crystal & space group & case & theory & remark & result & experimental value \\
\hline
monoclinic Sn5Ge7 & C2 & - & LDA & doubtful: it includes the strain energy of another functional's geometry & heat of formation 0.13 eV per atom & - \\
2H-SiC & P63mc & +1.5% equibiaxial strain in (0001) & GW (G0W0@PBE) & - & calculated band-gap energy 3.24 eV & unstrained SiC (2H, P63mc): band gap 3.2 eV \\
monoclinic Ti3NbO8 & C2/m & - & PBEsol & - & shortest Nb–X distance (X in the first shell) 1.988 Å; longest Nb–X distance (X = first-shell neighbor) 2.001 Å & - \\
trigonal Mo2Se3Te & P3m1 & - & PBE+D3(BJ) & - & lattice constant a 3.331 Å; unit-cell edge length c 12.97 Å; density 7.414 g/cc; average nearest-neighbor distance ⟨d_NN⟩ 2.561 Å; shortest Te–X distance (X in the first shell) 2.703 Å; longest Te–X distance (X = first-shell neighbor) 2.703 Å & - \\
WMoN2 & Pmm2 & - & PBE & - & longest W–X distance (X = first-shell neighbor) 2.199 Å & - \\
monoclinic SnGeTe2 & Cm & - & r2SCAN & - & mean atomic volume 30.2 Å3/atom & - \\
orthorhombic Mo5B6 & Cmmm & - & PBEsol & - & D(E) averaged from about 0.4 eV below to about 0.4 eV above E_F 0.398 states/eV per atom & - \\
Sb2Te & P4/nmm & - & PBE+D3(BJ) & doubtful & unit-cell edge length c 12.05 Å & - \\